With DFT-LDA, we obtain for ordered NaSbSe0.5S1.5 in R-3m, no. 166 (remark: doubtful: it includes the strain energy of another functional's geometry) an energy relative to the ordered Pm structure of -22.08 meV atom⁻¹.